With TASK, we obtain for an O vacancy near the interface of Si4O5N2 on Si(001) (4.7 Å into the amorphous Si4O5N2 from interface 1) (remark: one site in one model; shallow levels aren't counted; the defect moves or rebonds away from this site; its rebonding leaves an atom further out short of a bond) a ground-state charge state in the p-type limit (E$_F$ at the Si VBM) of 1 e and a stable charge state with the Fermi level at the conduction band minimum of Si of 0.00 e.
Calculations on the B interstitial near the SiO$_2$/Si(001) interface (model 2) (0.6 Å into the Si from interface 1, bonded to 2 O + 1 Si at charge +1, bonded to 2 O + 1 Si at charge -1) with HSE06 (remark: one site in one model; shallow levels aren't counted; includes a wider rearrangement of the stack) yield a ground-state charge state in the p-type limit (E$_F$ at the Si VBM) of 1 e and a stable charge state with the Fermi level at the conduction band minimum of Si of 0.00 e.